When an O atom (bonded to 1 Ga and 3 Zn; 3.69 Å from the defect) at interstitial H (charge -1; as H on metal; nearest metals Ga at 1.5 Å, Ga at 2.8 Å, Zn at 3.0 Å, Ga at 3.1 Å and Zn at 3.7 Å) in underdense amorphous InGaZnO4 of density 5.24 g/cm³ is calculated with HSE06 on r2SCAN geometries (remark: such values missed their lab check; a learned potential made the glass; usually not the lowest form at this charge), the C_Q (e²qQ/h) of ¹⁷O is 2.50 MHz.